Computed values

formula  space group  theory  result
hexagonal C2 Ge1 Ta1 Ti1 W1  #186  r2SCAN  ΔEf -0.5 eV per atom
Mg contact to Si(100)  -  r2SCAN  interfacial energy per unit area (γ_int) 0.758 J/m2